{"compound": "Rh(acac)(CO)2* = Rh(CO)2* + acac* on Rh(111) (Zn precoverage 15.9 nm⁻²)", "system": "1.57 nm² cell, acac: acetylacetonate", "method": "rev-vdW-DF2", "remark": "the saddle is mainly another motion than the bond's breaking", "Rh-O bond length in the transition state (breaking bond) [Å]": 2.24, "ν‡ (magnitude of the imaginary frequency, fixed slab) [1/cm]": 57, "net atomic Bader charges summed over the adsorbate in the transition state [e]": -0.84, "zero-point energy correction to the forward activation energy [eV]": -0.09}